Simulation summary

formula & system & functional & remark & coverage-induced change in adsorption energy from the clean surface (positive if weaker) [eV] \\
\hline
H* on Mo(110) with 1.1 pre-adsorbed C₆H₆* per nm² & 1.75 nm² cell & optB88-vdW//rev-vdW-DF2 & the same calculation in rev-vdW-DF2 missed its lab check on clean surfaces; the clean surface's cell may differ in width & -0.02 \\